According to scalar-relativistic PBE0, the isolated neutral Se–Rb diatomic system (lowest electronic state found, relative to the separated-atom limit) (remark: not checked against measurements) has an E_int at R = 0.7 Å of 629.9 eV, an E_int at R = 0.8 Å of 383.4 eV, an E_int at R = 0.9 Å of 247.3 eV, an E_int at R = 1 Å of 164.8 eV, an E_int at R = 1.1 Å of 111.1 eV and an E_int at R = 1.2 Å of 74.76 eV. According to scalar-relativistic PBE0, the isolated neutral Li–Kr diatomic system (lowest electronic state found, relative to the separated-atom limit) (remark: not checked against measurements) has an E_int at R = 0.35 Å of 677.2 eV, an E_int at R = 0.4 Å of 500.7 eV, an E_int at R = 0.45 Å of 373.5 eV, an E_int at R = 0.5 Å of 280.8 eV, an E_int at R = 0.6 Å of 165.3 eV and an E_int at R = 0.7 Å of 104.0 eV. At the scalar-relativistic LDA level, the isolated neutral Mg–Rb diatomic system (lowest electronic state found, relative to the separated-atom limit) (remark: not checked against measurements) shows an E_int at R = 1.8 Å of 7.118 eV, an E_int at R = 2 Å of 4.353 eV, an E_int at R = 2.2 Å of 2.798 eV, an E_int at R = 2.4 Å of 1.772 eV, an E_int at R = 2.6 Å of 1.032 eV and an E_int at R = 2.8 Å of 0.529 eV. According to scalar-relativistic ωB97M-V, the isolated neutral Zn–Bi diatomic system (lowest electronic state found, relative to the separated-atom limit) (remark: not checked against measurements; lacks spin-orbit coupling, which matters here) has an E_int at R = 1.8 Å of 6.349 eV, an E_int at R = 2 Å of 2.532 eV, an E_int at R = 2.2 Å of 0.937 eV, an E_int at R = 2.4 Å of 0.366 eV, an E_int at R = 2.6 Å of -0.008 eV and an E_int at R = 2.8 Å of -0.129 eV. According to scalar-relativistic LDA, an isolated pair of neutral Kr and Ba atoms (lowest electronic state found, relative to the separate atoms) (remark: not checked against measurements) has an E_int at R = 0.35 Å of 7852.2 eV, an E_int at R = 0.4 Å of 5378.2 eV, an E_int at R = 0.45 Å of 3819.8 eV, an E_int at R = 0.5 Å of 2818.3 eV, an E_int at R = 0.6 Å of 1639.4 eV and an E_int at R = 0.7 Å of 976.0 eV. At the scalar-relativistic CCSD(T) level, the isolated neutral Cd–Re diatomic system (lowest electronic state found, relative to the separated-atom limit) (remark: not checked against measurements; lacks spin-orbit coupling, which matters here) shows an E_int at R = 1.1 Å of 173.9 eV, an E_int at R = 1.2 Å of 114.0 eV, an E_int at R = 1.3 Å of 76.05 eV, an E_int at R = 1.4 Å of 51.59 eV, an E_int at R = 1.5 Å of 35.56 eV and an E_int at R = 1.6 Å of 24.40 eV. According to scalar-relativistic MP2, the isolated neutral Te–Re diatomic system (lowest electronic state found, relative to the separated-atom limit) (remark: not checked against measurements; lacks spin-orbit coupling, which matters here) has an E_int at R = 1.8 Å of 6.678 eV, an E_int at R = 2 Å of 0.804 eV, an E_int at R = 2.2 Å of -1.726 eV and an E_int at R = 2.4 Å of -2.247 eV. According to scalar-relativistic PBE0, the isolated neutral Li–Y diatomic system (lowest electronic state found, relative to the separated-atom limit) (remark: not checked against measurements) has an E_int at R = 0.35 Å of 752.3 eV, an E_int at R = 0.4 Å of 547.4 eV, an E_int at R = 0.45 Å of 402.7 eV, an E_int at R = 0.5 Å of 300.7 eV, an E_int at R = 0.6 Å of 176.8 eV and an E_int at R = 0.7 Å of 110.9 eV.